| Crystal | Space group | Case | Theory | Cleavage energy [J m-2] |
|---|---|---|---|---|
| ScAlCl₆ | No. 146 | 2D slab, 1 layer | r²SCAN+D3(BJ) | 0.2 |
| In₅Ga₃Te₂Se₆ | No. 8 | 2D slab, 2 layers | PET-OMAD-S+D3(BJ) (machine-learned potential) | 0.5 |